Simulation summary

Within ωB97X-D3(BJ), gaseous RuCl2(CO)4⁻ (doublet, in loosely held pieces, anion of: tetracarbonyldichlororuthenium) is found to have an E_ZPE of 0.889 eV.

gaseous Te(vinyl) (name: vinyltellurium) was studied in ωB97X-D3(BJ), where its E_ZPE equals 1.135 eV, its ω_min (harmonic) equals 306 1/cm and its ω_max (harmonic) equals 3243 1/cm.

Within ωB97X-D3(BJ), gaseous IrF2Cl2 (name: dichlorodifluoroiridium) is found to have an E_ZPE of 0.194 eV, an ω_min (harmonic) of 50 1/cm and an ω_max (harmonic) of 707 1/cm.

Within ωB97X-D3(BJ), gaseous Pd(CO)3⁻ (doublet, anion of: tricarbonylpalladium) is found to have an E_ZPE of 0.589 eV, an ω_min (harmonic) of 51 1/cm and an ω_max (harmonic) of 2036 1/cm.

gaseous Ru(acac)(CO)2⁺ (singlet, cation of: (acetylacetonato)dicarbonylruthenium) was studied in ωB97X-D3(BJ), where its E_ZPE equals 3.588 eV.

gaseous SiCl(SH) (name: chloro(sulfanyl)silicon) was studied in ωB97X-D3(BJ), where its E_ZPE equals 0.320 eV.

gaseous RuCpMe(CO)2⁺ (doublet, cation of: dicarbonyl(cyclopentadienyl)(methyl)ruthenium) was studied in ωB97X-D3(BJ), where its E_ZPE equals 3.833 eV.

gaseous ZnEt(NiPr2)⁺ (doublet, cation of: (diisopropylamido)(ethyl)zinc) was studied in ωB97X-D3(BJ), where its E_ZPE equals 7.081 eV.

Within ωB97X-D3(BJ), gaseous GeCl(OH)2⁻ (singlet, anion of: chlorodihydroxogermanium) is found to have an E_ZPE of 0.751 eV, an ω_min (harmonic) of 124 1/cm and an ω_max (harmonic) of 3876 1/cm.

gaseous Ir(NMe2)2⁻ (singlet, anion of: bis(dimethylamido)iridium) was studied in ωB97X-D3(BJ), where its E_ZPE equals 4.426 eV.

Within ωB97X-D3(BJ), gaseous SiH(OSiH3)⁻ (doublet, anion of: hydrido(siloxo)silicon) is found to have an E_ZPE of 0.972 eV, an ω_min (harmonic) of 150 1/cm and an ω_max (harmonic) of 2197 1/cm.

gaseous C2Cl4⁺ (doublet, cation of: tetrachloroethylene) was studied in ωB97X-D3(BJ), where its E_ZPE equals 0.443 eV, its ω_min (harmonic) equals 65 1/cm and its ω_max (harmonic) equals 1425 1/cm.

gaseous Rh(allyl)(CO)⁻ (doublet, anion of: (allyl)(carbonyl)rhodium) was studied in ωB97X-D3(BJ), where its E_ZPE equals 2.092 eV.

Within ωB97X-D3(BJ), gaseous CHF2O⁺ (singlet, rearranged, cation of: difluoromethoxy radical) is found to have an E_ZPE of 0.735 eV, an ω_min (harmonic) of 562 1/cm and an ω_max (harmonic) of 3628 1/cm.

Within ωB97X-D3(BJ), gaseous Sn(NH2)2 (name: diamidotin) is found to have an E_ZPE of 1.348 eV, an ω_min (harmonic) of 203 1/cm and an ω_max (harmonic) of 3706 1/cm.

gaseous As(tBu)Cl2 (name: (tert-butyl)dichloroarsine) was studied in ωB97X-D3(BJ), where its E_ZPE equals 3.415 eV.

gaseous Hdmpd⁺ (doublet, cation of: 2,4-dimethyl-1,3-pentadiene) was studied in ωB97X-D3(BJ), where its E_ZPE equals 4.619 eV.

Within ωB97X-D3(BJ), gaseous OsOCl2⁻ (doublet, anion of: dichlorooxoosmium) is found to have an E_ZPE of 0.134 eV.

gaseous Ni(CO)3 (name: tricarbonylnickel) was studied in ωB97X-D3(BJ), where its E_ZPE equals 0.640 eV, its ω_min (harmonic) equals 58 1/cm and its ω_max (harmonic) equals 2222 1/cm.

Within ωB97X-D3(BJ), gaseous SbH2(vinyl)⁺ (doublet, rearranged, cation of: dihydrido(vinyl)antimony) is found to have an E_ZPE of 1.638 eV, an ω_min (harmonic) of 200 1/cm and an ω_max (harmonic) of 3267 1/cm.

Within ωB97X-D3(BJ), gaseous mmp⁺ (singlet, rearranged, cation of: 1-methoxy-2-methyl-2-propoxyl radical) is found to have an E_ZPE of 4.315 eV.

Within ωB97X-D3(BJ), gaseous SeI2⁺ (doublet, cation of: selenium diiodide) is found to have an E_ZPE of 0.042 eV.

Within ωB97X-D3(BJ), gaseous GeCp2⁻ (doublet, rearranged, anion of: bis(cyclopentadienyl)germanium) is found to have an E_ZPE of 4.500 eV.

Within ωB97X-D3(BJ), gaseous Ru(OAc)2⁺ (quartet, cation of: bis(acetato)ruthenium) is found to have an E_ZPE of 2.807 eV.

gaseous Ni(OH)2⁻ (doublet, anion of: dihydroxonickel) was studied in ωB97X-D3(BJ), where its E_ZPE equals 0.674 eV, its ω_min (harmonic) equals 148 1/cm and its ω_max (harmonic) equals 3846 1/cm.

Within ωB97X-D3(BJ), gaseous TaO(OH)2⁻ (singlet, anion of: dihydroxooxotantalum) is found to have an E_ZPE of 0.749 eV, an ω_min (harmonic) of 102 1/cm and an ω_max (harmonic) of 3917 1/cm.

Within ωB97X-D3(BJ), gaseous GaMe2Cl (name: chlorodimethylgallium) is found to have an E_ZPE of 1.993 eV.

gaseous Zn(CH2Ph)Cl⁺ (doublet, cation of: (benzyl)chlorozinc) was studied in ωB97X-D3(BJ), where its E_ZPE equals 3.253 eV.

Within ωB97X-D3(BJ), gaseous SO2I2⁻ (doublet, anion of: diiododioxosulfur) is found to have an E_ZPE of 0.255 eV, an ω_min (harmonic) of 43 1/cm and an ω_max (harmonic) of 1356 1/cm.

Within ωB97X-D3(BJ), gaseous SnMe2(OMe)2⁻ (doublet, anion of: dimethoxodimethyltin) is found to have an E_ZPE of 4.122 eV.

gaseous Ni(EtCp)F (name: (ethylcyclopentadienyl)fluoronickel) was studied in ωB97X-D3(BJ), where its E_ZPE equals 3.897 eV.

gaseous InH3⁺ (doublet, in loosely held pieces, cation of: indium trihydride) was studied in ωB97X-D3(BJ), where its E_ZPE equals 0.376 eV.